Computed values

| Compound | System | Theory | Remark | Result |
|---|---|---|---|---|
| isolated neutral Na–Mg atom pair | lowest electronic state found, relative to the separated-atom limit | scalar-relativistic CCSD(T) | not checked against measurements | interaction energy (0.1 Å apart) 9933.5 eV; interaction energy (0.125 Å apart) 6979.9 eV; interaction energy (0.15 Å apart) 5165.9 eV; interaction energy (0.2 Å apart) 3109.7 eV; interaction energy (0.25 Å apart) 1989.6 eV; interaction energy (0.3 Å apart) 1320.1 eV |
| isolated neutral Li–Kr atom pair | lowest electronic state found, relative to the separated-atom limit | scalar-relativistic ωB97M-V | not checked against measurements | interaction energy (1.4 Å apart) 8.094 eV; interaction energy (1.5 Å apart) 5.574 eV; interaction energy (1.6 Å apart) 3.840 eV; interaction energy (1.8 Å apart) 1.848 eV; interaction energy (2 Å apart) 0.935 eV; interaction energy (2.2 Å apart) 0.518 eV |
| isolated neutral In–I atom pair | lowest electronic state found, relative to the separated-atom limit | scalar-relativistic LDA | not checked against measurements | interaction energy (1.4 Å apart) 52.13 eV; interaction energy (1.5 Å apart) 34.25 eV; interaction energy (1.6 Å apart) 22.13 eV; interaction energy (1.8 Å apart) 7.954 eV; interaction energy (2 Å apart) 1.066 eV; interaction energy (2.2 Å apart) -2.220 eV |
| Te–Te pair (neutral atoms, isolated) | lowest electronic state found, relative to the separated-atom limit | scalar-relativistic Hartree-Fock | not checked against measurements | interaction energy (0.35 Å apart) 9794.1 eV; interaction energy (0.4 Å apart) 6879.2 eV; interaction energy (0.45 Å apart) 4984.5 eV; interaction energy (0.5 Å apart) 3694.9 eV; interaction energy (0.6 Å apart) 2094.7 eV; interaction energy (0.7 Å apart) 1244.5 eV |
| isolated neutral P–In atom pair | lowest electronic state found, relative to the separated-atom limit | scalar-relativistic ωB97M-V | not checked against measurements | interaction energy (1.2 Å apart) 46.95 eV; interaction energy (1.3 Å apart) 30.90 eV; interaction energy (1.4 Å apart) 20.16 eV; interaction energy (1.5 Å apart) 12.85 eV; interaction energy (1.6 Å apart) 7.852 eV; interaction energy (1.8 Å apart) 2.236 eV |
| isolated neutral Br–La atom pair | lowest electronic state found, relative to the separated-atom limit | scalar-relativistic LDA | not checked against measurements | interaction energy (0.3 Å apart) 11367.4 eV; interaction energy (0.35 Å apart) 7715.4 eV; interaction energy (0.4 Å apart) 5274.2 eV; interaction energy (0.45 Å apart) 3731.2 eV; interaction energy (0.5 Å apart) 2736.1 eV; interaction energy (0.6 Å apart) 1578.9 eV |
| isolated neutral Te–Ba atom pair | lowest electronic state found, relative to the separated-atom limit | scalar-relativistic CCSD(T) | not checked against measurements | interaction energy (1 Å apart) 342.6 eV; interaction energy (1.1 Å apart) 232.0 eV; interaction energy (1.2 Å apart) 161.1 eV; interaction energy (1.3 Å apart) 113.8 eV; interaction energy (1.4 Å apart) 80.97 eV; interaction energy (1.5 Å apart) 57.52 eV |
| an isolated pair of neutral Rh and Lu atoms | lowest electronic state found, relative to the separate atoms | scalar-relativistic PBE0 | not checked against measurements | interaction energy (0.8 Å apart) 607.4 eV; interaction energy (0.9 Å apart) 354.1 eV; interaction energy (1 Å apart) 209.1 eV; interaction energy (1.1 Å apart) 124.8 eV; interaction energy (1.2 Å apart) 74.44 eV; interaction energy (1.3 Å apart) 43.59 eV |
| isolated neutral La–Hf atom pair | lowest electronic state found, relative to the separated-atom limit | scalar-relativistic CCSD(T) | not checked against measurements; lacks spin-orbit coupling, which matters here | interaction energy (1.1 Å apart) 195.7 eV; interaction energy (1.2 Å apart) 127.8 eV; interaction energy (1.3 Å apart) 84.36 eV; interaction energy (1.4 Å apart) 55.48 eV; interaction energy (1.5 Å apart) 36.42 eV; interaction energy (1.6 Å apart) 23.52 eV |
| isolated neutral S–Mo atom pair | lowest electronic state found, relative to the separated-atom limit | scalar-relativistic r2SCAN | not checked against measurements | interaction energy (0.2 Å apart) 12034.3 eV; interaction energy (0.25 Å apart) 7366.3 eV; interaction energy (0.3 Å apart) 4835.2 eV; interaction energy (0.35 Å apart) 3366.9 eV; interaction energy (0.4 Å apart) 2398.5 eV; interaction energy (0.45 Å apart) 1708.1 eV |
| an isolated pair of neutral He and Mn atoms | lowest electronic state found, relative to the separate atoms | scalar-relativistic MP2 | not checked against measurements | interaction energy (1.2 Å apart) 6.290 eV; interaction energy (1.3 Å apart) 4.497 eV; interaction energy (1.4 Å apart) 3.280 eV; interaction energy (1.5 Å apart) 2.470 eV; interaction energy (1.6 Å apart) 1.913 eV; interaction energy (1.8 Å apart) 1.219 eV |
| isolated neutral Si–Mn atom pair | lowest electronic state found, relative to the separated-atom limit | scalar-relativistic ωB97M-V | not checked against measurements | interaction energy (1.6 Å apart) 3.684 eV; interaction energy (1.8 Å apart) 0.555 eV; interaction energy (2 Å apart) -0.810 eV |
| isolated neutral Cr–Pd atom pair | lowest electronic state found, relative to the separated-atom limit | scalar-relativistic LDA | not checked against measurements | interaction energy (1.2 Å apart) 40.92 eV; interaction energy (1.3 Å apart) 24.22 eV; interaction energy (1.4 Å apart) 14.16 eV; interaction energy (1.5 Å apart) 7.708 eV; interaction energy (1.6 Å apart) 3.405 eV; interaction energy (1.8 Å apart) -0.797 eV |
| an isolated pair of neutral N and Co atoms | lowest electronic state found, relative to the separate atoms | scalar-relativistic r2SCAN | not checked against measurements | interaction energy (0.4 Å apart) 764.0 eV; interaction energy (0.45 Å apart) 547.0 eV; interaction energy (0.5 Å apart) 386.6 eV |
| isolated neutral Be–Cr atom pair | lowest electronic state found, relative to the separated-atom limit | scalar-relativistic r2SCAN | not checked against measurements | interaction energy (0.7 Å apart) 84.28 eV; interaction energy (0.8 Å apart) 49.55 eV; interaction energy (0.9 Å apart) 29.83 eV; interaction energy (1 Å apart) 18.94 eV; interaction energy (1.1 Å apart) 12.92 eV; interaction energy (1.2 Å apart) 9.022 eV |
| isolated neutral Be–Ca atom pair | lowest electronic state found, relative to the separated-atom limit | scalar-relativistic PBE0 | not checked against measurements | interaction energy (0.7 Å apart) 100.8 eV; interaction energy (0.8 Å apart) 65.68 eV; interaction energy (0.9 Å apart) 42.54 eV; interaction energy (1 Å apart) 27.85 eV; interaction energy (1.1 Å apart) 18.73 eV; interaction energy (1.2 Å apart) 13.10 eV |